{"formula": "wurtzite AlN", "sg": "P63mc", "case": "Ru on Al's site, net spin 0 μB at charge +1 and 1 μB at charge 0", "xc": "r2SCAN + one-dimensional multiphonon theory with HSE06 coupling", "remark": "from an extrapolated curve; other routes probably dominate; such values missed their lab check badly, and real capture can be far faster", "direct multiphonon capture cross-section at 300 K (electron capture at charge +1) [cm²]": 8.8e-22}
{"formula": "amorphous SiO2 with 4.1 OH per nm²", "case": "reaction O-[C5H13O2Si]* + HfCl4 → O-HfCl3* + [C5H13O2Si]Cl at a full inhibitor layer of trimethoxy(propyl)silane (bound by Si(nPr)(OMe)3 + H* → SiC5H13O2* + CH4O; 2.8 per nm²), 1.45 nm² cell, gas at 10 Pa", "xc": "transition-state theory on r2SCAN+rVV10", "remark": "not checked against measurements; one patch of a glass that a learned potential made; the slab has a lower form; with estimated vibrations", "log10 of the prefactor of the reaction from the adsorbed state in s⁻¹ (250 °C)": 13.1, "log10 of the rate constant of the reaction from the adsorbed state in s⁻¹ (250 °C)": -13.6}
{"formula": "Gd-substituted wurtzite Al0.75Sc0.25N (2.08% cation-site substitution)", "case": "σ = 0, monodomain, single SQS configuration, Al35Sc12GdN48", "xc": "r2SCAN+rVV10", "remark": "this method missed its lab check", "piezoelectric constant d33 [pm/V]": 14.7, "piezoelectric constant d31 [pm/V]": -5.6, "piezoelectric constant d15 [pm/V]": -3.0, "piezoelectric constant d33,f of a clamped film (along c) [pm/V]": 8.93}
{"formula": "β-Ga2O3", "sg": "C2/m", "case": "Zr on Ga's site, charge +1, on the Ga site with 6 O at 1.94 to 2.07 Å, atom: O with 2 Ga at 1.86 to 1.98 Å and 1 Zr at 2.02 Å, 2.0 Å from the defect", "xc": "r2SCAN ΔSCF", "remark": "such values missed their lab check", "core-level O 1s binding-energy shift (relative to the same site in the perfect crystal) [eV]": 0.63, "core-level O 1s binding-energy shift (relative to the mean over O's sites in the perfect crystal) [eV]": 0.41, "initial-state part of the O 1s shift (relative to the same site in the perfect crystal) [eV]": 0.69, "final-state (screening) part of the O 1s shift (relative to the same site in the perfect crystal) [eV]": -0.06}
{"formula": "silicon (100)-(2×1) whose dimers each hold one OH and one hydrogen, all OH on the same side of the row, after 3.4 OH per nm² are replaced by chlorine", "case": "in-plane supercell area: 1.18 nm2", "xc": "r2SCAN+rVV10", "mean Bader charge (added Cl bonded to 1 Si) [e]": -0.77, "mean Cl-Si bond length (added Cl bonded to 1 Si) [Å]": 2.070}
{"formula": "reaction HF + SiF3(SnH3) → SiF4 + SnH4 in aqueous solution", "case": "undissociated species, c = 1 mol/L, pure H2O as implicit solvent only", "xc": "ωB97M-V/SMD//B3LYP-D4", "remark": "checked against only a few measurements; the continuum hydrates HF too weakly", "Gibbs energy of reaction at 25 °C [kJ/mol]": -107.1, "electronic energy of reaction [kJ/mol]": -98.9}
{"formula": "reaction Mo(EtCp)2* → Mo(EtCp)* + (EtCp)* on Mo(110)", "xc": "harmonic transition-state theory on r2SCAN+rVV10//rev-vdW-DF2", "remark": "the same calculation in rev-vdW-DF2 missed its lab check on barriers", "log10 of the forward rate constant in s⁻¹ (200 °C)": 6.5, "log10 of the forward rate constant in s⁻¹ (300 °C)": 7.6, "log10 of the forward rate constant in s⁻¹ (400 °C)": 8.5, "log10 of the backward rate constant in s⁻¹ (300 °C, per site at unit coverages)": 7.3}
{"formula": "a free-standing (110) film of 10 cation layers cut from rock salt (Fm-3m) MgO", "case": "2×2 cell, with 2 HCl taken up on each face per 50 Å² cell", "xc": "r2SCAN+rVV10", "remark": "not checked against measurements", "effective coordination number in cation layer 1 (counted from the surface, mean of both faces)": 4.6, "effective coordination number in cation layer 2 (counted from the surface, mean of both faces)": 5.9, "effective coordination number in cation layer 3 (counted from the surface, mean of both faces)": 6.0, "effective coordination number in cation layer 4 (counted from the surface, mean of both faces)": 6.0, "effective coordination number in cation layer 5 (counted from the surface, mean of both faces)": 6.0}
{"formula": "dissociation of an isolated SnCl2(CO) molecule into SnCl(CO) and Cl⁻ upon capture of a free electron", "xc": "PBE0-D3(BJ)//ωB97X-D3(BJ)", "remark": "not checked against measurements", "thermochemical threshold energy at 0 K [eV]": 0.24}
{"formula": "amorphous ternary oxide containing gallium and zinc in a mole ratio of 1 to 2", "case": "Zn atom (bonded to 4 O; 3.70 Å from the defect) at an O vacancy (charge 0; the missing O was bonded to 2 Ga and 2 Zn; nearest metals Ga at 1.6 Å, Ga at 1.7 Å, Zn at 2.6 Å, Zn at 2.8 Å and Zn at 3.3 Å)", "xc": "r²SCAN", "remark": "such values missed their lab check; a learned potential made the glass; includes a lasting rearrangement of the glass", "quadrupole coupling C_Q of ⁶⁷Zn [MHz]": 22.6, "field-gradient asymmetry η": 0.46}
{"formula": "Cu(111) (clean surface)", "case": "reaction toluidine → C7H8N* + H* (by N-H scission; toluidine = p-toluidine), 0.88 nm² periodic slab model", "xc": "rev-vdW-DF2//r2SCAN+rVV10", "remark": "not checked against measurements", "reaction energy (from the separated reactants to the adsorbed products, with the surface annealed) [eV]": -0.37}
{"formula": "aqueous cleavage of the B-O bond of B(OH)2-OPO(OH)2 (a cluster model of borophosphosilicate glass) by HF with H3O⁺", "case": "3 additional explicit water molecules, 1 M preassociated etchant, associative pathway", "xc": "ωB97M-V/C-PCM//B3LYP-D4", "remark": "this method missed its lab check", "Gibbs energy barrier at 25 °C (largest rise from the reactants or any minimum reached first) [kJ/mol]": 42.7, "log10 of the Eyring rate per bond in s⁻¹ (25 °C, 1 mol/L of preassociated etchant)": 5.3}